Simulation summary

Crystal, Space group, Functional, Result
FeZnNa₄O₆, C2, r2SCAN+U, electron density of states mass 15 m_e; effective density of conduction states at 300 K 1.5e+21 per cm³; distance to the next conduction band of its spin 1.01 eV; hole mass 29 m_e; hole density of states mass 20 m_e; effective density of valence states at 300 K 2.3e+21 per cm³
C₁₆H₁₆O₁₄U, P-1, r2SCAN+rVV10, energy of formation -0.84 eV per atom
trirutile VTa₂O₆, -, r2SCAN+U shifted to the HSE06 gap, refractive index at 589 nm (across c) 2.63; refractive index at 589 nm (along c) 3.17
TlO(OH), Pmn21, r²SCAN, volume 11.3 Å³ per atom
Pt₂RhMg, Cmmm, r²SCAN, states at the Fermi level 0.74 per eV per atom
Au₃Cu₄SrO₁₂, Im-3, r²SCAN, "sizes of spin moments (with spin-orbit coupling, Cu) 0.75 μB; net spin moment (with spin-orbit coupling) 0.77 μB per formula unit"
YBO3, R-3c, r2SCAN + spin-orbit coupling, valence spin splitting 0.00 meV; valence spin splitting coefficient α 0.00 eV Å; conduction spin splitting 0.00 meV; conduction spin splitting coefficient α 0.00 eV Å
CrIrAl2, Fm-3m, r²SCAN, log moment slope with log volume 0.66; hydrostatic bulk modulus 183 GPa